{"formula": "Ge(111):Cl with one Cl per top Ge", "case": "etch step (*Ge)3GeCl + H(g) → (*Ge)2GeHCl + *Ge• (H• breaking the Ge-Ge back bond), A = 1.25 nm² per surface cell", "xc": "transition-state theory on RPBE//r2SCAN+rVV10", "remark": "r2SCAN+rVV10 missed its lab check on barriers; semilocal DFT tends to lower or remove radicals' barriers; the saddle may be that of another motion", "log10 of the rate in s⁻¹ at which a free site reacts over the barrier with the gas at 1 Torr, 25 °C": -1.5, "log10 of the rate in s⁻¹ at which a free site reacts over the barrier with the gas at 1 Torr, 250 °C": 1.3, "log10 of the rate in s⁻¹ at which a free site reacts over the barrier with the gas at 1 Torr, 600 °C": 2.9}
{"formula": "amorphous SiO2 surface bearing 4.1 OH groups per nm²", "case": "reaction Ru(tmm)(CO)3 → Ru(tmm)(CO)2* + CO (Ru(tmm)(CO)3 = tricarbonyl(trimethylenemethane)ruthenium) at a full inhibitor layer of (tert-butyl)(dimethylamino)dimethylsilane (bound by SiMe2(tBu)(NMe2) + H* → SiC6H15* + C2H7N; 2.1 per nm²), less one molecule per cell,, slab cell with a surface area of 1.45 nm²", "xc": "ωB97M-V//r2SCAN+rVV10", "remark": "not checked against measurements; one patch of a glass that a learned potential made; the slab has a lower form", "transition-state energy relative to the separated reactants [eV]": 0.90, "ETS − EIS, with the adsorbed state as initial state (IS) [eV]": 1.65, "change in transition-state energy on inhibition, inhibited minus uninhibited, most favourable site on each surface [eV]": 0.06, "E(adsorbed products) − E(separated reactants) [eV]": 0.59, "overall reaction energy, separated reactants to separated products [eV]": 0.80}
{"formula": "OH(a) → H(a) + O(a) dissociation step on the Rh(111) facet", "xc": "rev-vdW-DF2", "d(O–H) at the transition state for the bond being cleaved [angstrom]": 1.36, "magnitude of the TS imaginary frequency with the slab atoms held fixed [cm⁻¹]": 1332, "Q_ads^TS (Bader, net) [e]": -0.57, "zero-point energy correction to the forward activation energy [eV]": -0.19}
{"formula": "magnesium- and titanium-codoped wurtzite AlN, with 8.33% and 8.33% of cation sites occupied, respectively", "case": "0% biaxially strained (0001) film, disorder represented by a single Al40Mg4Ti4N48 SQS, concerted polarization flip through the flat-layered hexagonal structure", "xc": "r2SCAN+rVV10", "mean displacement of the anion sublattice relative to the cation sublattice [angstrom]": 1.145, "effective charge of an anion over its travel [e]": -3.00}
{"formula": "isolated neutral Mg–Ta atom pair", "case": "lowest potential curve found, separated-atom asymptote set to zero", "xc": "scalar-relativistic CCSD(T)", "remark": "not checked against measurements", "energy relative to the separated atoms at R = 0.6 Å [eV]": 689.3, "energy relative to the separated atoms at R = 0.7 Å [eV]": 398.7, "energy relative to the separated atoms at R = 0.8 Å [eV]": 247.1}
{"formula": "reaction GeCl2(OH)2(g) → GeCl(OH)2(g) + Cl(g)", "xc": "r2SCAN-D4//ωB97X-D3(BJ)", "remark": "not checked against measurements", "bond dissociation energy D_0 [eV]": 3.88}
{"formula": "InGaZnO4", "sg": "P2/m", "case": "Tc on Ga's site, Ga and Zn ordered in rows, charge +2, spin 1, about Cs symmetry, nucleus: In with 6 O at 2.13 to 2.26 Å, 3.67 Å from the atom with the most spin, mean of 2 alike", "xc": "DD-PBE0 on HSE06 geometries", "remark": "the isotropic part lacks core polarization", "isotropic part of the ¹¹⁵In hyperfine interaction [MHz]": 14.4, "axial component of the ¹¹⁵In hyperfine tensor, (A∥ − a_iso)/2 [MHz]": 1.87}
{"formula": "Hf0.5Zr0.5O2 in the polar orthorhombic Pca2_1 structure with Al replacing 6.25% of the cations and O vacancies on 1.56% (compensating) and 3.12% (uncompensated) of the O sites", "case": "stress-free, single Hf15Zr15Al2O61 special quasirandom structure, collective polarization reversal through the nonpolar tetragonal intermediate", "xc": "DFT-LDA", "remark": "the same calculation in r2SCAN+rVV10 missed its lab check; real films switch at far lower fields", "intrinsic coercive field from max. dE/dP along the path, forward switching [MV/cm]": 11.0, "intrinsic switching field from the maximum slope of the energy path, backward [MV/cm]": 4.5}
{"formula": "gaseous CF3COMe", "case": "name: 1,1,1-trifluoroacetone", "xc": "binary-encounter-Bethe (BEB) theory on Hartree-Fock orbitals with an ωB97M-V threshold", "maximum total electron ionization cross section σ_max [Å²]": 9.30}
{"formula": "gas-phase dissociative electron attachment e⁻ + SnH3(NMe2) → SnH2(NMe2)⁻ + H", "xc": "PBE0-D3(BJ)//ωB97X-D3(BJ)", "remark": "not checked against measurements", "thermodynamic threshold energy at 0 K [eV]": 1.06}
{"formula": "clean CoSi2(111) with the surface stacking sequence Si/Co/Si", "case": "C atom (in C2H5Al; bonded to 2 H, C and Al) of reacted AlEt3 (split into C2H5Al (on Co and Si) and 2 × C2H5 (on Si)), surface coverage 0.91 nm⁻²", "xc": "PBEsol ΔSCF on r2SCAN+rVV10 geometries", "remark": "its lab check passed, but had no case like this; other products may be lower", "C 1s core-level binding energy (CLBE, Fermi-level reference, aligned to one measured peak) [eV]": 283.36}
{"formula": "H-covered In0.5Ga0.5P(001), 2×2 reconstructed", "case": "reaction PH3(g) + H* → PH2* + H2(g) (exchange with a surface group; the molecule's H atom bonds to the surface group's H atom, and the rest of the molecule stays on the surface) at a surface P atom, a single H on every dimer, surface cell of 1.28 nm²", "xc": "HSE06-D3(BJ)//r2SCAN+rVV10", "remark": "not checked against measurements; one random arrangement of the alloy", "adsorption energy before reaction (negative if bound) [eV]": -0.48, "reaction energy ΔE, separated reactants → separated products [eV]": 0.51, "reaction energy from separated reactants to adsorbed products, before desorption [eV]": 0.45, "E_des (product) [eV]": 0.06}